First-principles data

When the (11-20) surface plane of CFFrO$_{3}$Pb [#187] (d$_{slab}$ = 10.8 Å) is calculated with r2SCAN+rVV10 (remark: doubtful: the cells may differ in a second way, such as a distortion that only some of them made, so their differences needn't come from the stated change), the specific surface energy is 0.30 J m⁻².

We ran DFT (PBEsol) on the (10-10) surface of BaPdAg2Ga4 [R-3m] (5.1 Å film) and found that its specific surface energy is 0.80 J m⁻².